Computed values

formula; space group; case; theory; remark; result
amorphous In-Ga-Zn oxide (In:Ga:Zn = 2:1:3); -; In atom (bonded to 6 O at 2.10 to 2.39 Å), defect-free, quenched sample 3; DFT-r2SCAN; "such values missed their lab check, which had only other elements; a learned potential made the glass"; "nuclear quadrupole interaction constant C_Q(¹¹⁵In) 140 MHz; asymmetry parameter of the nuclear quadrupole interaction 0.61"
NbB2; P6/mmm; diffusion of interstitial Mg; PBEsol on r²SCAN geometries; not checked against measurements; "migration barrier within the (001) plane 2.54 eV; migration energy for three-dimensional diffusion 2.75 eV; formation energy of the highest transition state for Mg migration, referenced to bulk Mg 12.37 eV; ΔE (true interstitial − most stable form, on a host atom's site) 2.60 eV; activation energy for migration as a true interstitial, with no stop on a host atom's site -0.03 eV"
BN; F-43m; Au interstitial defect (Au(i)); DD-RSH-CAM; "a lower state may be missing; a charge may not be stable; a further charge may be stable; the guest may have taken a host atom's site; this method missed its lab check"; highest thermodynamically stable charge state 3 e
second transition state in the aqueous cleavage of the Si-Sb bond of SiH2(OH)-SbH2 (a cluster model of antimony-doped silicon) by NH2O⁻; -; "3 further explicit waters, etchant at 1 mol/L, associative path; at this point: Si-Sb breaks"; B3LYP-D4/C-PCM; -; "Si–Sb distance to the leaving group 3.218 angstrom; imaginary-mode frequency ν_i (magnitude) 41 cm⁻¹"
protolytic elimination of HCl from RuCl3I + HI to form RuCl2I2 in the gas phase; -; -; PBE0-D3(BJ) on a saddle from the learned potential OrbMol-v2; "not checked against measurements; DFT didn't confirm this saddle; a ground state's spin is unsure"; saddle-point electronic energy on the singlet PES relative to the reactant asymptote 18.7 kJ mol⁻¹
Os2Al3; I4/mmm; free-standing 1.32 nm thick (110) film, 6 atomic layers; PBEsol on rescaled r²SCAN geometries; -; g(E_F), electronic density of states per atom at the Fermi level 0.684 states/(eV atom)
2H-phase MoS2 (P63/mmc) with 3.12% V-for-Mo substitution (dopant concentration 5.8×10²⁰ cm⁻³); -; periodically doped bulk layered solid, neutral dopants, cell held at the pristine r2SCAN+rVV10 size and shape, no spin-orbit interaction; HSE06 on r²SCAN+rVV10 geometries; this method missed its lab check; "theoretical energy gap change of the dopant-free host with an equal number of holes in a homogeneous neutralizing background -0.048 eV; optical effective mass for the same hole doping modelled by a uniform neutralising background instead of dopants 0.764 m_e; unscreened plasma energy E_p of the host crystal with the same hole density compensated by jellium instead of dopant ions 1.02 eV"
hydrogen-terminated 4H-SiC(0001) with one Si-H bond per top-layer Si atom; -; etch step (*C)3Si• + CF3I(g) → (*C)3SiI + CF3(g) (the dangling bond taking I from CF3I), lateral cell size: 0.98 nm²; r²SCAN+rVV10; on the hexagonally stacked one of this polytype's two terraces; ZPVE term in ΔE_r (sep. reactants → sep. products) -0.02 eV
Ag; Fm-3m; F interstitial at the 1/2⟨110⟩ edge dislocation, 1/2⟨110⟩(111) slip system, dislocation line along ⟨112⟩, one defect every 9.9 Å along the dislocation; DFT-PBEsol; -; "d_NN(F) in the bulk 2.29 angstrom; Löwdin atomic charge on F (bulk) -0.66 e"
amorphous ternary oxide containing gallium and zinc in a mole ratio of 1 to 5; -; O atom (neighbours Zn at 1.95 Å (which has 4 O), Zn at 1.97 Å (4 O), Zn at 2.00 Å (4 O), Zn at 2.14 Å (4 O)), pristine structure from quench run 5, 1 eV line broadening, absolute energy scale set by the measured peak of ZnO; LAK with a full core hole on r²SCAN geometries; "such values missed their lab check; a learned potential made the glass"; "photon energy at which the O K-edge absorption cross section first reaches 0.25 Mb 531.68 eV; center of gravity of the O K-edge absorption from 528 to 548 eV 538.50 eV; X-ray absorption peak energy E_p (O K edge, 1st of 4 peaks) 533.7 eV; energy position of oxygen K-edge XANES peak 2 of 4 537.5 eV; E_peak (O K-edge absorption, peak 3 of 4) 541.2 eV; 4th peak energy in O K-XANES (of 4 peaks) 543.1 eV"
Co; P63/mmc; uniaxial strain ε_zz, z ⊥ (10-10), ε_xx = ε_yy = ε_xy = 0; DFT-PBEsol; past the first instability in PBEsol; "d(Co–Co) (most elongated Co–Co bond, tensile strain ε = 33%) 3.086 angstrom; d(Co–Co) (most elongated Co–Co bond, tensile strain ε = 36%) 3.144 angstrom"
H/Ge(110) (H-capped everywhere but the reacting site); -; band of the bend of GeH bonded to three Ge (4 modes per cell) at the reacting site after the step B2H6(g) → BH3* + BH3(g) (at two bonded surface atoms (bare Ge and bare Ge)), slab model with a cell area of 1.4 nm²; rev-vdW-DF2; "not checked against measurements; the product may have lower forms"; absolute IR intensity A per cell (E-field perpendicular to the surface) 2.2 km/mol
stepped Si(001)-(2×1) with rebonded SB steps, H-terminated except at the reaction site; -; reaction SiCl4(g) → SiCl3* + Cl* (dissociative adsorption) at two neighbouring rebonded atoms at a step's foot (bare Si and bare Si), 4.73 nm² simulation cell; ωB97M-V//r²SCAN+rVV10; not checked against measurements; E(product) − E(separated reactants) -3.11 eV
reaction Ru(C6H6)(tmm)* → Ru(tmm)* + C6H6* on Ru(0001) precovered with 7.5 CO per nm²; -; 1.59 nm² cell, tmm: trimethylenemethane; RPBE//rev-vdW-DF2; "the clean surface's value is doubtful; DFT didn't follow the whole path"; change in transition-state energy from the clean surface, with both energies relative to the gas 0.87 eV
monoclinic Ga2O3; -; Fe–Mg complex (Fe(Ga)–Mg(Ga)), net charge -1, electron spin 5/2, host Ga sites with 6 bonds to O averaging 2.00 Å and 6 averaging 2.00 Å, symmetry close to C1; DFT-HSE06; -; "sum of Fe atomic spin populations 4.30 electrons; sum of Ga atomic spin populations 0.04 electrons; sum of Mg atomic spin populations 0.00 electrons; sum of O atomic spin populations 0.67 electrons"
bare bixbyite Y2O3(111); -; "Hf atom (in Cl3Hf; bonded to 3 Cl, and to 3 O of the surface) of reacted HfCl4 (split into Cl3Hf (on O and Y) and Cl (on Y)), coverage 0.52 per nm²"; HSE06 ΔSCF on r²SCAN+rVV10 geometries; "its lab check passed, but had no case like this; its calibration, in a metal, may not carry over; other products may be lower; less sure for a transition metal in a compound"; BE(Hf 4f7/2) relative to E_vac of the surface prior to adsorption (single-line experimental calibration) 20.93 eV